the reaction Cu(Me-amd)* + H* → Cu* + HMe-amd* on Cu(111), HMe-amd: N,N'-dimethylacetamidine, Me-amd: N,N'-dimethylacetamidinate; harmonic transition-state theory on optB88-vdW//rev-vdW-DF2 (remark: the same calculation in rev-vdW-DF2 missed its lab check on barriers; the saddle is only one stage's, and another may be higher; DFT didn't follow the whole path); common logarithm of the rate constant of the forward reaction in s⁻¹ per site, at 200 °C and unit coverages: 5.7; common logarithm of the rate constant of the forward reaction in s⁻¹ per site, at 300 °C and unit coverages: 7.1; common logarithm of the rate constant of the forward reaction in s⁻¹ per site, at 400 °C and unit coverages: 8.1; log10 of the reverse rate constant in s⁻¹ at 300 °C, per site at unit coverages: 7.0
beta-Ga₂O₃, gallium interstitial (Gaᵢ), net spin 1 μB at charge +2 and 0 μB at charge +1; r²SCAN (remark: one charge is never the lowest (negative U); such values missed their lab check); Franck–Condon relaxation energy in charge state +2 after a vertical transition from charge state +1: 1.11 eV; dimensionless Huang–Rhys coupling constant S for the defect relaxing in charge state +2 from its charge +1 geometry: 32; accepting-mode phonon energy ħΩ for charge state +2, along the +2/+1 configuration coordinate: 28 meV; accepting-mode phonon energy ħΩ for charge state +1, along the +2/+1 configuration coordinate: 31 meV
germanium-doped tetragonal-phase ZrO₂ (P42/nmc), doping level 6.25% of cation sites, clamped to the polar phase's (111) plane at +1% biaxial strain, in its own lowest orientation, one quasi-random Zr30Ge2O64 cell; LDA (remark: not checked against measurements); tr(ε_∞)/3: 5.49
self-trapped holes (a peroxide at charge +2) in amorphous Ga-Zn oxide (Ga:Zn = 1:5), on atoms within a few Å of an O site at the top of the valence band, originally bonded to Zn at 1.91 Å, Zn at 1.92 Å, Zn at 2.06 Å, Zn at 2.08 Å, Fermi level at the conduction band minimum, against the perfect film; HISS (remark: a learned potential made the glass; not checked against measurements, and a related check on crystals missed; a single hole may be bound too weakly; one site in one model; a lower form of another sort isn't counted); defect formation energy E^f[X^q] for q = +1: 2.83 eV